{"formula": "ZnO (zinc oxide)", "case": "sulfur substituting for oxygen, charge +1, spin 1/2, about C1 symmetry, nucleus: Zn with 3 O at 1.95 to 1.96 Å and 1 S at 2.26 Å, 2.26 Å from the atom with the most spin", "xc": "DD-PBE0 on HSE06 geometries", "remark": "this charge is never the stable one; not fully relaxed; probably depends on the cell's size; sensitive to the k-mesh", "zinc-67 nuclear quadrupole coupling constant (NQCC) [MHz]": 12.9, "Voronoi spin population of the atom [electrons]": 0.005}